Simulation summary

formula  symmetry  theory  result
Er3PbB  Pm-3m  DFT (PBEsol)  N(E) within ~0.2 eV of EF 3.387 states/eV per atom; spin polarization around the Fermi energy -82.28 %; max. atomic spin moment ms 2.590 Bohr magnetons
Ag₂BaGeSe₂Te₂  Fmm2  DFT (LDA)  N(E) within ~0.2 eV of EF 0.018 states/eV per atom